Calculated properties

| compound | space group | theory | result |
|---|---|---|---|
| monoclinic AgBi2GeTe4 | P2/m, No. 10 | r2SCAN+rVV10 | atomic volume 29.2 Å^3/atom |
| tetragonal ScRu4Sn3 | I4/mmm, No. 139 | DFT-r2SCAN | formation energy -0.38 eV atom⁻¹ |